Calculated properties

Crystal, Symmetry, Functional, Volume per atom [A^3/atom]
SrAgIn2Sn, #107, DFT-HSE06, 27.3
SrPt3B, P4mm, DFT-HSE06, 16.4